Calculated properties

rev-vdW-DF2 predicts that TaF4 adsorbed on Al-terminated Al3Ta(110) precovered with 2.9 I per nm² (1.4 nm² cell) has a nearest-neighbour distance from adsorbate Ta to surface Ta of 2.60 Å, a nearest surface Al distance from adsorbate Ta of 2.97 Å, a nearest surface Al distance from adsorbate F of 1.97 Å and a length of the Ta–F bond in the adsorbed state of 2.02 Å.